Computed values

When cobalt phosphosulfide (Pca2₁) is calculated with PET-OMat-S (machine-learned potential), the cell volume per atom is 13.2 Å^3/atom. When Al2 Co3 Ti1 (P4/mmm) is calculated with DFT (PBEsol), the cell volume per atom is 11.8 Å^3/atom.